Y4Ti2Nb2O15 (Imm2)
functional: DFT-r2SCAN
number of 2p electrons per oxygen atom in filled states: 4.9
band center ε_2p − E_VBM of occupied O states: -2.24 eV

SrNi2Ga2 (Fddd)
functional: DFT-r2SCAN
number of 3d electrons per nickel atom in filled states: 8.9
barycentre of the filled part of the Ni 3d band referenced to the Fermi energy: -1.88 eV
number of 4s electrons per gallium atom in filled states: 1.4
barycentre of the filled part of the Ga 4s band referenced to the Fermi energy: -6.49 eV
number of 4p electrons per gallium atom in filled states: 2.5
barycentre of the filled part of the Ga 4p band referenced to the Fermi energy: -2.55 eV

NiPdCuGa (I-4m2)
functional: DFT-r2SCAN
number of 4s electrons per gallium atom in filled states: 1.2
barycentre of the filled part of the Ga 4s band referenced to the Fermi energy: -7.34 eV
number of 4p electrons per gallium atom in filled states: 2.5
barycentre of the filled part of the Ga 4p band referenced to the Fermi energy: -4.07 eV

strontium magnesium molybdate (Sr2MgMoO6) (C2/m)
functional: DFT-r2SCAN
number of 4d electrons per molybdenum atom in filled states: 3.3
band center ε_4d − E_VBM of occupied Mo states: -4.22 eV
number of 2p electrons per oxygen atom in filled states: 5.1
band center ε_2p − E_VBM of occupied O states: -2.02 eV

Ti2NiPtGe2 (Pm)
functional: DFT-r2SCAN
number of 4s electrons per germanium atom in filled states: 1.5
band center ε_4s − E_VBM of occupied Ge states: -8.95 eV
number of 4p electrons per germanium atom in filled states: 3.2
band center ε_4p − E_VBM of occupied Ge states: -3.05 eV

CaZn6Si2 (P4/mmm)
functional: DFT-r2SCAN
number of 3d electrons per zinc atom in filled states: 10
barycentre of the filled part of the Zn 3d band referenced to the Fermi energy: -8.16 eV
number of 3p electrons per silicon atom in filled states: 3.9
barycentre of the filled part of the Si 3p band referenced to the Fermi energy: -3.81 eV

Ra2Cu2NpSe5 (C2/m)
functional: r2SCAN+rVV10
number of 3d electrons per copper atom in filled states: 9.7
band center ε_3d − E_VBM of occupied Cu states: -2.00 eV
number of 6d electrons per neptunium atom in filled states: 2.4
number of 5f electrons per neptunium atom in filled states: 4.0
band center ε_5f − E_VBM of occupied Np states: -1.17 eV
number of 4p electrons per selenium atom in filled states: 4.9

Mg5PdAu4 (P4/mmm)
functional: DFT-r2SCAN
number of 4d electrons per palladium atom in filled states: 9.7
barycentre of the filled part of the Pd 4d band referenced to the Fermi energy: -3.10 eV
number of 5d electrons per gold atom in filled states: 9.8
barycentre of the filled part of the Au 5d band referenced to the Fermi energy: -5.09 eV

Y2AgGa (Fm-3m)
functional: DFT-r2SCAN
number of 4p electrons per gallium atom in filled states: 2.7
barycentre of the filled part of the Ga 4p band referenced to the Fermi energy: -1.81 eV

Mg4In3Sn (Pmma)
functional: DFT-r2SCAN
number of 5s electrons per indium atom in filled states: 1.5
barycentre of the filled part of the In 5s band referenced to the Fermi energy: -5.37 eV
number of 5p electrons per indium atom in filled states: 2.7
barycentre of the filled part of the In 5p band referenced to the Fermi energy: -3.07 eV
number of 5s electrons per tin atom in filled states: 1.7
barycentre of the filled part of the Sn 5s band referenced to the Fermi energy: -7.15 eV

BaCuFeF7 (C2)
functional: r2SCAN+U
number of 2p electrons per fluorine atom in filled states: 5.7
band center ε_2p − E_VBM of occupied F states: -2.93 eV

C14H9BrN4O (C2/m)
functional: r2SCAN+rVV10
number of 2p electrons per carbon atom in filled states: 2.7
band center ε_2p − E_VBM of occupied C states: -4.91 eV
number of 1s electrons per hydrogen atom in filled states: 0.7
band center ε_1s − E_VBM of occupied H states: -5.84 eV
number of 2p electrons per oxygen atom in filled states: 4.6
band center ε_2p − E_VBM of occupied O states: -3.35 eV

Sc6CuGa5 (Cmmm)
functional: DFT-r2SCAN
number of 4p electrons per gallium atom in filled states: 2.5
barycentre of the filled part of the Ga 4p band referenced to the Fermi energy: -2.53 eV

La2PtSe (R-3m)
functional: r2SCAN+rVV10
number of 5d electrons per lanthanum atom in filled states: 2.0
barycentre of the filled part of the La 5d band referenced to the Fermi energy: -2.95 eV
number of 4f electrons per lanthanum atom in filled states: 0.2
barycentre of the filled part of the La 4f band referenced to the Fermi energy: -2.68 eV
number of 5d electrons per platinum atom in filled states: 8.9
barycentre of the filled part of the Pt 5d band referenced to the Fermi energy: -3.75 eV

Pt2NiIn (I4/mmm)
functional: DFT-r2SCAN
number of 5d electrons per platinum atom in filled states: 9.1
barycentre of the filled part of the Pt 5d band referenced to the Fermi energy: -3.43 eV
number of 3d electrons per nickel atom in filled states: 8.8
barycentre of the filled part of the Ni 3d band referenced to the Fermi energy: -1.81 eV
number of 5s electrons per indium atom in filled states: 1.2
barycentre of the filled part of the In 5s band referenced to the Fermi energy: -6.91 eV

Y2CoGa (Amm2)
functional: DFT-r2SCAN
number of 4p electrons per gallium atom in filled states: 2.5
barycentre of the filled part of the Ga 4p band referenced to the Fermi energy: -1.95 eV

LaMnRhSi2 (I-4m2)
functional: DFT-r2SCAN
number of 5d electrons per lanthanum atom in filled states: 2.3
barycentre of the filled part of the La 5d band referenced to the Fermi energy: -2.78 eV
number of 4f electrons per lanthanum atom in filled states: 0.2
barycentre of the filled part of the La 4f band referenced to the Fermi energy: -2.13 eV
number of 3d electrons per manganese atom in filled states: 5.6
barycentre of the filled part of the Mn 3d band referenced to the Fermi energy: -2.98 eV

NaBiSi2O6 (C2/c)
functional: DFT-r2SCAN
number of 2p electrons per oxygen atom in filled states: 5.1
band center ε_2p − E_VBM of occupied O states: -2.84 eV

PrCr4Al8 (I4/mmm)
functional: DFT-r2SCAN
number of 5d electrons per praseodymium atom in filled states: 2.5
barycentre of the filled part of the Pr 5d band referenced to the Fermi energy: -2.48 eV
number of 3d electrons per chromium atom in filled states: 5.1
barycentre of the filled part of the Cr 3d band referenced to the Fermi energy: -2.44 eV
number of 3p electrons per aluminum atom in filled states: 2.2
barycentre of the filled part of the Al 3p band referenced to the Fermi energy: -3.56 eV

AuZn4 (I4/m)
functional: DFT-r2SCAN
number of 5d electrons per gold atom in filled states: 9.8
barycentre of the filled part of the Au 5d band referenced to the Fermi energy: -5.69 eV
number of 3d electrons per zinc atom in filled states: 10
barycentre of the filled part of the Zn 3d band referenced to the Fermi energy: -8.13 eV

ordered Cd0.75Zn0.25Br2 (R-3m)
functional: r2SCAN+rVV10
number of 4d electrons per cadmium atom in filled states: 10
band center ε_4d − E_VBM of occupied Cd states: -7.03 eV
number of 3d electrons per zinc atom in filled states: 10
band center ε_3d − E_VBM of occupied Zn states: -5.45 eV
number of 4p electrons per bromine atom in filled states: 5.6
band center ε_4p − E_VBM of occupied Br states: -1.48 eV

Zr4GaC3 (P63/mmc)
functional: DFT-r2SCAN
number of 4d electrons per zirconium atom in filled states: 2.8
number of 4s electrons per gallium atom in filled states: 1.3
barycentre of the filled part of the Ga 4s band referenced to the Fermi energy: -5.67 eV
number of 4p electrons per gallium atom in filled states: 2.2
barycentre of the filled part of the Ga 4p band referenced to the Fermi energy: -1.75 eV
number of 2p electrons per carbon atom in filled states: 3.3

TiTa2Sb (P4_2/mmc)
functional: DFT-r2SCAN
number of 3d electrons per titanium atom in filled states: 3.0
barycentre of the filled part of the Ti 3d band referenced to the Fermi energy: -1.22 eV
number of 5d electrons per tantalum atom in filled states: 4.2
barycentre of the filled part of the Ta 5d band referenced to the Fermi energy: -2.02 eV
number of 5s electrons per antimony atom in filled states: 1.4
barycentre of the filled part of the Sb 5s band referenced to the Fermi energy: -10.85 eV

Ca2Au7Ge (P-4m2)
functional: DFT-r2SCAN
number of 5d electrons per gold atom in filled states: 9.8
barycentre of the filled part of the Au 5d band referenced to the Fermi energy: -4.54 eV
number of 4s electrons per germanium atom in filled states: 1.8
barycentre of the filled part of the Ge 4s band referenced to the Fermi energy: -8.20 eV
number of 4p electrons per germanium atom in filled states: 3.0
barycentre of the filled part of the Ge 4p band referenced to the Fermi energy: -3.52 eV